[r2SCAN+rVV10] isolated N2 molecule on free-standing graphene with a di-vacancy rimmed by 4 substitutional O atoms, permeation TS: widening of the opening (mean in-plane move of the nearest atoms away from the guest) = 0.20 Å
[r2SCAN+rVV10] one Ne atom on free-standing monolayer 1T-HfS2 with one S vacancy in the upper face, at the transition state for passing through: widening of the opening (mean in-plane move of the nearest Hf atoms away from the guest) = 0.02 Å
[r2SCAN+rVV10] one Ne atom on free-standing monolayer 1H-MoS2 with one Mo vacancy, in its well within the opening: widening of the opening (mean in-plane move of the nearest atoms away from the guest) = 0.19 Å